DFT results

| compound | space group | system | theory | remark | activation energy for V-vacancy-mediated diffusion at equilibrium under V-rich conditions, referenced to the most stable site [eV] | activation energy for V-vacancy-mediated diffusion at equilibrium under N-rich conditions, referenced to the most stable site [eV] |
|---|---|---|---|---|---|---|
| V2N | P-31m | Si in solid solution, chemical potentials bounded by the elemental phases or spontaneous vacancy formation, competing compounds not considered | PBEsol on r²SCAN geometries | the same calculation in r2SCAN missed its lab check | 5.14 | 3.45 |